DFT results

According to PBEsol on r2SCAN geometries, Ru on Al's site in RhAl [Pm-3m] (remark: not checked against measurements) has a solution energy of Ru relative to bulk Ru and bulk Al of 3.79 eV.
At the r2SCAN level, interstitial Ag in amorphous HfO₂ (defect charge +1, EF at mid-gap, mean over cells (lowest-energy site in each)) (remark: not checked against measurements; a learned potential made the glass; the glass settled further in some cells) shows a solution energy with bulk silver as the reference state of 1.29 eV and a solution energy relative to an isolated Ag atom of -1.58 eV.
At the optB86b-vdW on r2SCAN geometries level, Ta replacing Mo (Ta_Mo) in hexagonal MoC (molybdenum monocarbide) [P-6m2, No. 187] (Δμi ≤ 0 and vacancy E_f ≥ 0 as the only bounds on the rich limits, no limits from other compounds) (remark: not checked against measurements) shows a solution energy of Ta under Mo-rich conditions, relative to bulk Ta of -0.19 eV and a solution energy of Ta under C-rich conditions, relative to bulk Ta of -0.64 eV.
At the DD-PBE0 on r2SCAN geometries level, interstitial Zn in amorphous MgSiO₃ (defect charge +1, EF at mid-gap, mean over cells (lowest-energy site in each)) (remark: not checked against measurements; a learned potential made the glass) shows a solution energy relative to an isolated Zn atom of -0.89 eV.
At the r2SCAN on r2SCAN+rVV10 geometries level, one Ar atom in amorphous-phase Na₂Si₂O₅ (site of lowest insertion energy in one supercell, nearest atom of the unperturbed glass 2.26 Å from its center, tightest contact Ar–Na 2.73 Å) (remark: not checked against measurements; a learned potential made the glass; bonds of the glass change) shows an energy of solution from the gas phase (negative if energetically favourable) of 0.26 eV.
According to PBEsol on rescaled RPBE geometries, interstitial B in Ni [Fm-3m] (ferromagnetic, most stable site, B next to 6 Ni, B taken from B2H6 with release of H2) (remark: the same calculation in RPBE missed its lab check on heats of solution) has a solution energy E_sol excluding zero-point energy of 0.22 eV and a heat of solution with the ZPE correction calculated in RPBE of -0.09 eV.
According to optB86b-vdW on r2SCAN geometries, Ti on Mo's site in Mo2C [Pbcn] (rich limits set by the pure elements or spontaneous vacancies, ignoring other compounds) (remark: not checked against measurements) has a solution energy of Ti under Mo-rich conditions, relative to bulk Ti of -1.37 eV and a solution energy of Ti under C-rich conditions, relative to bulk Ti of -1.65 eV.
At the RPBE on r2SCAN geometries level, interstitial Zn (Znᵢ) in trigonal Ta₂C (tantalum hemicarbide) [P-3m1, No. 164] (remark: not checked against measurements) shows an E_sol(Zn) vs. bulk Zn of 4.75 eV.